Computed values

near-interface As dangling bond with two As-Ga back bonds in Al2O3/As-terminated GaAs(001), 0.7 Å into the GaAs from interface 1, the upper As-terminated (001) face of GaAs against Al2O3, total charge 0, reaction: among the atoms of As-H + HF, a step that breaks As-H and F-H and forms As-As and H-H | r2SCAN+rVV10 (remark: one path at one site in one model; the start was held apart, and is no minimum; not checked against measurements) | energy of the initial state with respect to a lone neutral passivated site and a free HF molecule -0.46 eV
amorphous Ga-Zn oxide (Ga:Zn = 1:1), H atom (neighbours Ga at 1.67 Å (which has 4 O), Zn at 1.76 Å (3 O); nearest O at 2.61 and 2.62 Å) at an O vacancy holding two H (charge 0; as two H on metals; the missing O was bonded to 2 Ga and 1 Zn; nearest metals Ga at 1.8 Å, Zn at 2.0 Å, Zn at 3.0 Å, Zn at 3.1 Å and Ga at 3.2 Å) | r²SCAN (remark: such values missed their lab check, which had only other elements; a learned potential made the glass; includes a lasting rearrangement of the glass) | ²H quadrupole coupling C_Q (eQV_zz/h) 0.078 MHz | electric field gradient asymmetry parameter 0.14
(0001) face of low quartz (α-SiO2), terminated by geminal silanols at 9.7 per nm², N atom (in C6H20AlN3; bonded to H, 2 C and Al; donating an H bond to O; N-C 1.48 to 1.49 Å, N-Al 1.98 Å) of reacted Al(NMe2)3 (turned into C6H20AlN3 (with H2 from the slab, on O)), adsorbed at a surface density of 0.70 × 10¹⁴ per cm² | HSE06 ΔSCF on r2SCAN+rVV10 geometries (remark: its lab check passed, but had no case like this; other products may be lower) | EB(N 1s) (adsorbate-free surface E_vac = 0, calibrated to one experimental line) 407.22 eV
excess Al atom in non-crystalline GeSe, charge state q = +2, lowest-energy site per supercell, averaged over supercells | r²SCAN (remark: this method missed its lab check; a learned potential made the glass; charge or spin leaves the guest in some cells) | minimum interatomic distance to Al 2.34 Å
Cu on Ga's site near the interface of amorphous Al2O3 on amorphous InGa3Zn2O8, 0.4 Å into the amorphous InGa3Zn2O8 from interface 1, at a site bonded to 4 O, Fermi level at the VBM of amorphous InGa3Zn2O8, against fcc Cu and α-Ga | HISS (remark: one site in one model; includes a wider rearrangement of the stack; not converged with the cell's size; its depth differs with its charge; a hybrid's energy for a metal is a doubtful reference; not checked against measurements) | formation energy of the +3 charge state 0.66 eV | formation energy of the +2 charge state 1.28 eV
Si dangling bond back-bonded to two C and one O near the SiO2/3C-SiC(001) interface, 0.8 Å into the 3C-SiC from interface 1, total charge 0, reaction: Si• + H2O → Si-OH + H | LC-ωPBE + transition-state theory with a kT/h prefactor (remark: one path at one site in one model; the bonds that change differ from those named; a higher saddle may be missing; the products have a lower arrangement; not checked against measurements) | base-10 logarithm of the reverse rate constant (s⁻¹) including zero-point energy at 125 °C 0.4 | base-10 logarithm of the reverse rate constant (s⁻¹) including zero-point energy at 400 °C 5.8
HZO (HfZrO4) (Pc), carbon–magnesium complex (CO–MgHf), chemically ordered alloy, most stable configuration at every charge state | r²SCAN (remark: the supercell may bias an open shell's anisotropy; not checked against measurements) | rate of change of the formation energy with equibiaxial tensile strain in (001), charge -1, Fermi level at the top of the valence band -5 meV/% | dE^f/dε under [100] uniaxial tension, charge state -1, EF = EV 66 meV/%
clean (10-10) surface of GaN, surface Ga atom (bonded to 3 N, and to Cl of the adsorbate; 0.1 Å below the adsorbate-free surface's top heavy atom; one of 2 alike) beside reacted Si2Cl6 (split into Cl4Si2 (on Ga and N) and 2 × Cl (on Ga)), adsorbed at a surface density of 1.01 × 10¹⁴ per cm² | PBEsol ΔSCF on r2SCAN+rVV10 geometries (remark: its lab check passed, but had no case like this; other products may be lower) | binding energy offset of the gallium 2p3/2 photoemission peak from the substrate's own peak 1.13 eV
(110) surface of silicon with every outermost atom terminated by a single hydrogen atom, etch step (*Si)Si(OH)3 + H2O(g) → *SiH + Si(OH)4(g) (H2O breaking the last Si-Si back bond; once the site has reacted with 2 H2O), 1.25 nm² surface cell | HSE06-D3(BJ)//r2SCAN+rVV10 with a ωB97M-V cluster correction (remark: not checked against measurements; may include the relief of strain in an etched pit) | relative energy of the separated products (separated reactants = 0) -2.47 eV | final-state energy relative to the separated reactants (products still adsorbed) -2.87 eV | E_des of the gaseous product 0.41 eV
gas-phase dissociation AlCl2(iPr-amd)⁻ → AlCl(iPr-amd)⁻ + Cl, iPr-amd: N,N'-diisopropylacetamidinato | ωB97M-V//ωB97X-D3(BJ) (remark: not checked against measurements; the ion is at best metastable; a dipole-bound anion wouldn't show in this basis) | E_diss at 0 K 4.38 eV
monoclinic HfO2 (P21/c), S on O's site next to a vacancy of O, on the O site with 3 Hf neighbours at a mean 2.08 Å and the O site with 3 Hf neighbours at a mean 2.08 Å, net spin 1 μB at charge +1 and 0 μB at charge 0, in a metastable form at charge 0 | DD-r2SCAN (remark: such values missed their lab check) | vertical photoluminescence energy for electron capture at charge +1 0.71 eV | Franck-Condon photoionization energy for electron release from charge 0 2.54 eV
amorphous phase of In-Ga-Zn-O with 5:1:3 cation stoichiometry, O atom (bonded to 3 In; 2.27 Å from the defect) at interstitial H (charge -1; as H on metal; nearest metals Zn at 1.7 Å, In at 1.9 Å, In at 2.7 Å, In at 3.3 Å and Ga at 3.3 Å) | r²SCAN (remark: such values missed their lab check; a learned potential made the glass; usually not the lowest form at this charge) | electric quadrupole coupling constant C_Q of the O-17 nucleus 5.58 MHz | electric field gradient asymmetry parameter 0.28
the aqueous cleavage of the Si-C bond of SiF3-CH2OH (a cluster model of a low-k film, as made or after a plasma) by OH⁻, 3 further explicit waters, etchant at 1 mol/L, associative path | ωB97M-V/SMD//B3LYP-D4 (remark: this method missed its lab check; the change with temperature is unreliable) | Gibbs free energy barrier at 80 °C (largest rise from the reactants or any preceding minimum) 139.7 kJ/mol | log10 of the Eyring rate constant per bond (s⁻¹) at 80 °C and 1 M etchant -7.8
amorphous Ga2O3, Ga atom (bonded to 4 O; 2.66 Å from the defect) at an O vacancy holding two H (charge 0; as two H on metals; the missing O was bonded to 3 Ga; nearest metals Ga at 1.9 Å, Ga at 2.2 Å, Ga at 2.6 Å, Ga at 2.7 Å and Ga at 2.9 Å) | r²SCAN (remark: such values missed their lab check; a learned potential made the glass) | gallium-71 quadrupolar coupling C_Q -10.4 MHz | electric field gradient asymmetry parameter 0.88
amorphous phase of In-Ga-Zn-O with 1:1:2 cation stoichiometry, O atom (bonded to 2 In, 1 Ga and 1 Zn; 2.84 Å from the defect) at an O vacancy holding one H (charge +1; as H on metal; the missing O was bonded to 1 Ga and 3 Zn; nearest metals Zn at 1.8 Å, Zn at 1.8 Å, Zn at 2.2 Å, Ga at 2.7 Å and Zn at 3.3 Å) | HSE06 on r2SCAN geometries (remark: such values missed their lab check; a learned potential made the glass) | electric quadrupole coupling constant C_Q of the O-17 nucleus -3.36 MHz
interstitial H in amorphous In-Ga-Sn oxide (In:Ga:Sn = 4:1:1), mean over samples | DD-PBE0 (remark: a learned potential made the glass; not checked against measurements) | conduction band minimum minus the (+1/-1) transition level from the lowest formation energy over sites in each charge state (only the hydride included for -1) -1.01 eV
rutile germania, aluminum–vacancy complex (AlGe–VO), charge 0, spin 1/2, about C2v symmetry, nucleus: Ge with 6 O at 1.86 to 1.93 Å, 3.41 Å from the atom with the most spin | r2SCAN on HSE06 geometries (remark: this charge is never the stable one) | nuclear quadrupole coupling constant CQ of ⁷³Ge 12.7 MHz | ∫(ρ↑ − ρ↓) dV over the atom's Voronoi cell 0.021 electrons
a-GaZnO (Ga:Zn = 2:1), O atom (bonded to 3 Ga; 3.03 Å from the defect) at interstitial H (charge -1; as a hydroxyl; nearest metals Ga at 2.4 Å, Ga at 2.5 Å, Ga at 2.6 Å, Ga at 2.8 Å and Zn at 3.0 Å) | LAK on r2SCAN geometries (remark: such values missed their lab check; a learned potential made the glass; metals trap two of the electrons; includes a lasting rearrangement of the glass) | electric quadrupole coupling constant C_Q of the O-17 nucleus 5.52 MHz
Pca2₁ ZrO2 with 12.5% Sc on cation sites, compensated by vacancies on 3.12% of O sites, polar-phase (001) in-plane lattice, ε∥ = 0%, this phase in its lowest-energy epitaxial orientation, single quasirandom Zr28Sc4O62 supercell | r2SCAN+rVV10 (remark: not checked against measurements) | energy difference from the polar Pca2_1 film, E − E_film(Pca2_1) 0.0 meV per formula unit
amorphous In-Zn oxide (In:Zn = 1:2), In atom (bonded to 5 O; 2.75 Å from the defect) at interstitial H (charge +1; as a hydroxyl; nearest metals Zn at 2.4 Å, Zn at 2.5 Å, Zn at 2.6 Å, In at 2.7 Å and Zn at 3.0 Å) | LAK on r2SCAN geometries (remark: such values missed their lab check, which had only other elements; a learned potential made the glass) | nuclear quadrupole interaction constant C_Q(¹¹⁵In) 178 MHz
tetragonal TiAlN2 (I4_1/amd), S_i diffusion, resting configuration: S substituting for N, displaced N atom pushed off its site, maximum-diffusivity direction within the (001) plane, P_H2S = P_H2 = 1 bar, dilute solution assumed, no compound formed | r2SCAN + harmonic transition-state theory (remark: not checked against measurements; the small cell strains the interstitial, raising its energy; the small cell strains the saddle, raising its energy; one saddle of the network is mostly a move of host atoms, with an assumed prefactor; a lower path may have been missed) | log₁₀[Φ/(atoms m⁻¹ s⁻¹)] at 100 °C -115.8 | log₁₀[Φ/(atoms m⁻¹ s⁻¹)] at 400 °C -55.6 | log₁₀[Φ/(atoms m⁻¹ s⁻¹)] at 800 °C -27.5
CH3 on Si-terminated tetragonal MoSi2(112) with 16.9 preadsorbed Si atoms/nm², surface cell area 1.24 nm² | rev-vdW-DF2 (remark: this method missed its lab check on clean surfaces; the surface itself rearranges; the layer rearranges into a lower form than its reference; the layer has a lower arrangement that the search missed) | binding energy to the surface (negative if bound) -2.98 eV
extra nickel atom in H-free silicon oxycarbide glass containing 9% C, charge q = 0, average of all cells | DD-PBE0 on r2SCAN geometries (remark: not checked against measurements; the glass is a bond-switching model; an electronic state is unsure) | overall barrier to travel 10 Å from the most stable position 2.40 eV
rhombohedral Bi2Se3 (R-3m), Cu on Bi's site | r2SCAN+rVV10 with HSE06 band edges (remark: a further charge may be stable; this method missed its lab check) | highest thermodynamically stable charge state 0.00 e | lowest value of q among the stable charge states -2 e
cubic cobalt disilicide (CoSi2) (Fm-3m), osmium diffusion by exchange with a vacancy, Co-site substitutional–vacancy pair, vacancy also on the Co site | r²SCAN (remark: not checked against measurements; the host rearranges differently round the pair and the lone vacancy) | solute–vacancy binding energy (positive = attractive) 0.21 eV
single Ag adatom at a type-A step edge (square microfacet) of Ti(0001) | GGA-PBEsol (remark: the same calculation in r2SCAN+rVV10 missed its lab check on barriers) | terrace hopping barrier, upper terrace 0.065 eV | hopping activation energy along the base of the step 0.224 eV | step-edge crossing barrier for a downward hop, referenced to the adatom at the upper edge 0.641 eV | Ehrlich–Schwoebel barrier for hopping (step-descent saddle energy minus terrace saddle energy) 0.729 eV | energy barrier for an adatom at the upper step edge to descend by exchange with a step-edge atom 0.443 eV | EES (exchange), descent saddle relative to terrace saddle 0.531 eV
rutile titanium dioxide, titanium-site nickel (NiTi), total magnetization (μB): 2 for q = +2, 1 for q = +1 | HSE06 (remark: the same atoms are lower as another defect; the spin is unsure; one charge is never the lowest (negative U); depends on the cell's size; the host also self-traps holes; such energies were too low in their lab check) | vertical optical transition energy for hole ionization at q = +2 1.47 eV
4H-SiC (P63mc), Be on Si's site next to Ga on Si's site, in its lowest form at each charge | DD-r2SCAN (remark: the pair may not be bound; not checked against measurements) | V_rel (q = -2, EF = VBM) 4.4 Å^3 | relaxation volume in charge state -2 with the Fermi level at the conduction band minimum 3.4 Å^3 | rate of change of the formation energy with equibiaxial tensile strain in (001), charge -2, Fermi level at the top of the valence band -25 meV/% | minimum ∂E_form/∂ε over orientations, uniaxial tension along [100] with lateral relaxation, charge state -2, Fermi level at Ev -37 meV/% | max. dE_f/dε over orientations (uniaxial stress ∥ [100], tensile ε > 0, q = -2, EF = E_VBM) 29 meV/%
Al2O3 on In-terminated InP(001), In atom (bonded to 1 O at 2.07 Å and 2 P at 2.46 to 2.55 Å; 0.0 Å from the defect's centre; 0.9 Å into the InP from the interface) at an In dangling bond (backed by two P and one O) (charge +1; 0.9 Å into the InP from the interface) in a stack | HSE06 (remark: one small model of the interface; includes a wider rearrangement of the stack) | indium partial atomic charge (IAO scheme, ground state) 0.74 e
the reaction Hf(HI)(NH)I3* → Hf(NH)I3* + HI* on Hf/N-terminated HfN(100) | harmonic transition-state theory on optB88-vdW//rev-vdW-DF2 (remark: the same calculation in rev-vdW-DF2 missed its lab check on barriers; freeing the products takes more than this barrier; a reactant or product has no intact minimum) | log10 of the forward rate constant in s⁻¹ at 200 °C 10.4 | log10 of the forward rate constant in s⁻¹ at 300 °C 10.8 | log10 of the forward rate constant in s⁻¹ at 400 °C 11.0
nickel (Ni), titanium–vacancy complex (TiNi–VNi), in the most stable geometry along its diffusion pathway | GGA-PBEsol (remark: the same calculation in RPBE missed its lab check) | relaxation volume ΔV_rel -0.5 Å^3
metal-insulator-metal stack of monoclinic (010) HfO2 with (001) TiN electrodes, O atom (bonded to 4 Hf at 2.09 to 2.48 Å; 2.5 Å from the defect's centre; 4.2 Å into the monoclinic HfO2(010) from the electrode's outer plane) at an O vacancy (4.4 Å into the monoclinic HfO2(010) from the electrode's outer plane) in a stack | LAK ΔSCF on r2SCAN geometries (remark: atoms' shifts narrowly missed their lab check; one small model of the interface; the stack has a lower, rebuilt form) | O 1s CLS vs. the same atom with the defect absent 0.13 eV